Calculated properties

[PBEsol on r2SCAN geometries] hexagonal AlN (P6_3mc, No. 186), Mn_Al at the (10-10) IDB* inversion domain boundary, charge state -1 (remark: not checked against measurements): segregation energy (on the site nearest the fault plane, negative if bound) = -0.037 eV, segregation energy (on the lowest site near the fault, negative if bound) = -0.028 eV
[r2SCAN] cubic Al3Sc (Pm-3m, No. 221), Cr substituting for Sc at the (111) antiphase boundary, R = 1/2[1-10] (remark: not checked against measurements; the reference site may not be converged): segregation energy (on the site nearest the fault plane, negative if bound) = -0.494 eV, change in the fault energy per 1% of sites (estimated for a dilute random solution) = -5.0 mJ/m²
[RPBE on r2SCAN geometries] cubic Cu (Fm-3m, No. 225), Be_Cu at the (111) intrinsic stacking fault (remark: not checked against measurements): segregation energy (on the site nearest the fault plane, negative if bound) = -0.024 eV
[r2SCAN (VASP)] Ge (Fd-3m), interstitial Cu at the intrinsic stacking fault on (111), charge +1 (remark: not checked against measurements): segregation energy (on the lowest site in the fault, negative if bound) = -0.149 eV
[PBEsol on r2SCAN geometries] CdTe (F-43m), Al on Cd's site at the coherent twin boundary on (111), a rotation twin, charge +1 (remark: not checked against measurements): segregation energy (on the site nearest the fault plane, negative if bound, from the side of the polar fault on which the guest's energy is lower) = 0.012 eV, segregation energy (on the lowest site near the fault, negative if bound, from the side of the polar fault on which the guest's energy is lower) = -0.005 eV
[rev-vdW-DF2] Ru in place of one Co atom 3.0 Å below the Co/Si-terminated CoSi(100) surface (remark: this method missed its lab check on pure metals): segregation energy (from the like site 4.3 Å deep, negative if this site is favored) = -0.10 eV
[r2SCAN (VASP)] SiC (P63mc), B on Si's site at the single Shockley stacking fault (3,1) on (0001), 4H polytype, Zhdanov numbers counted towards the Si face, charge -1 (remark: not checked against measurements; uncertain by about 0.005 eV from the potential step across the fault): segregation energy (on the site nearest the fault plane, negative if bound, from the bulk's hexagonal site, from the side of the polar fault on which the guest's energy is lower) = -0.014 eV, segregation energy (on the lowest site near the fault, negative if bound, from the bulk's hexagonal site, from the side of the polar fault on which the guest's energy is lower) = -0.053 eV
[RPBE on r2SCAN geometries] Rh (Fm-3m), interstitial N at the coherent twin boundary on (111) (remark: not checked against measurements): segregation energy (on the lowest site in the fault, negative if bound) = 0.053 eV, segregation energy (on the lowest site near the fault, negative if bound) = 0.010 eV
[PBEsol on r2SCAN geometries] Nb (Im-3m), Pd on Nb's site at the coherent twin boundary on (112), after sliding sideways from the ideal structure (remark: not checked against measurements): segregation energy (on the site nearest the fault plane, negative if bound) = 0.001 eV
[r2SCAN+rVV10 on rescaled rev-vdW-DF2 geometries] Ni/Si-terminated NiSi(111) with one Si atom 0.3 Å below the surface replaced by O, b < a < c setting, O relaxes off-site (remark: the same calculation in rev-vdW-DF2 missed its lab check on pure metals; reference state: a whole plane shifted sideways, so it may depend on the slab's size): segregation energy (from the like site 4.9 Å deep, negative if this site is favored) = -2.76 eV
[r2SCAN (VASP)] Ag (Fm-3m), interstitial O at the intrinsic stacking fault on (111) (remark: not checked against measurements): segregation energy (on the lowest site in the fault, negative if bound) = -0.180 eV
[r2SCAN] cubic Pt (Fm-3m, No. 225), Sc substituting for Pt at the (111) coherent twin boundary (remark: not checked against measurements): segregation energy (on the site nearest the fault plane, negative if bound) = -0.004 eV, segregation energy (on the lowest site near the fault, negative if bound) = -0.084 eV